First-principles data

Crystal & Symmetry & Case & Method & Energy given off on taking up H2O [eV per molecule] & Mass that the first step takes up as H2O [%] \\
\hline
Cs2RbCrO4 & P21 & species: H2O & r²SCAN+U & 1.28 & 1.8 \\
KNiBr$_{3}$ & P6$_{3}$/mmc & species: H2O & r²SCAN+rVV10 & 0.76 & 32.0 \\
CsInTe3 & P21/c & species: H2O & r²SCAN+rVV10 & 0.71 & 0.0 \\
LaH(CN$_{2}$) & P2$_{1}$/m & species: H2O & r2SCAN & 2.79 & 7.5 \\
KBe$_{4}$AsSe$_{3}$ & Amm2 & species: H2O & rev-vdW-DF2 & 3.24 & 2.1 \\
Sr$_{2}$ZrCl$_{8}$ & P-1 & species: H2O & r²SCAN+rVV10 & 0.94 & 9.8 \\
SrBe$_{3}$O$_{4}$ & P-62c & species: H2O & r2SCAN & 1.33 & 10.1 \\